interfacial diffusion of Y at the Rh(111)/α-quartz SiO2(0001) coincidence interface with O termination (commensurate 13:4 interface supercell, rotated 13.9°, SiO2 strained -1.5%/-1.5%) was studied in RPBE (remark: the same calculation in r2SCAN missed its lab check; an idealized interface), where its activation energy for migration of the Y–vacancy pair on Rh sites along [-101] equals 3.38 eV and its activation energy for migration of the Y–vacancy pair on Rh sites along [1-21] equals 3.38 eV.